orthorhombic Zr36ReAl17C18 (Amm2, No. 38); DFT-r2SCAN; mass density 5.51 g/cm³; crystal binding energy relative to isolated atoms 6.42 eV/atom; DOS at the Fermi level 0.326 per eV per atom
orthorhombic MoTeS (Pnnm, No. 58); r2SCAN+rVV10; cell volume per atom 21.7 A^3/atom
orthorhombic Hf16Al31 (Amm2, No. 38), without spin polarization; DFT-r2SCAN; cell volume per atom 17.4 A^3/atom
rhombohedral LiMgNiZn3 (R3m, No. 160), (10-11) facet; RPBE; DFT-RPBE adsorption energy Ead of molecularly adsorbed H2 -0.06 eV
WMoO6 (P21); DFT-HSE06; calculated smallest direct band-gap energy Eg,dir 2.69 eV
cubic LaNiSi (P213, No. 198); DFT-r2SCAN; shear modulus 28 GPa; elastic modulus 77 GPa
monoclinic TaNi2Pd (P21/m, No. 11); DFT-r2SCAN; mass density 12.75 g/cm³; decomposition energy (negative if stable) 65 meV per atom; crystal binding energy relative to isolated atoms 5.66 eV/atom; DOS at the Fermi level 0.56 per eV per atom
monoclinic MnPd15S16 (C2/m, No. 12); DFT-HSE06; calculated energy band gap 0.00 eV
MgInF3 (Pm-3m), (100) surface; band alignment in G0W0 (on r2SCAN's bands) (remark: about 0.3 eV less on a face of like energy); IP (G0W0, most stable surface) 6.95 eV; depth of the G0W0 conduction band minimum below the vacuum level at the most stable surface 1.78 eV
orthorhombic thallium triiodide (Cmcm, No. 63); DFT-HSE06; calculated smallest direct band-gap energy Eg,dir 1.65 eV; calculated Eg (with SOC) 1.23 eV
orthorhombic Y2Te3O12 (Pbcn, No. 60); DFT-HSE06; cell volume per atom 20.9 A^3/atom
hexagonal Ba3Ca4H12BrCl (P-6, No. 174), substitutional Na on the Ca site; the study of a defect (r2SCAN, against HSE06's band edges); impurity formation energy for a Fermi level at the center of the band gap 1.48 eV
hexagonal SrTh3Al8 (P6/mmm, No. 191); DFT-r2SCAN; shear modulus 56 GPa; elastic modulus 136 GPa
orthorhombic Ta6RhTe (Cmcm, No. 63); DFT-PBEsol; bulk modulus B0 164 GPa
triclinic Sb2Si2O7 (P-1, No. 2); DFT-r2SCAN; bulk modulus B0 33 GPa
rhombohedral SrSn2As2 (R-3m, No. 166); r2SCAN+rVV10; mean surface energy of the equilibrium morphology 0.46 J/m²; area fraction of the dominant facet family in the Wulff shape 46 %; flatness of the Wulff polyhedron 1.43; elongation of the equilibrium crystal habit 1; sphericity of the Wulff shape 0.85; E_f of a 5 nm nanoparticle -0.544 eV/atom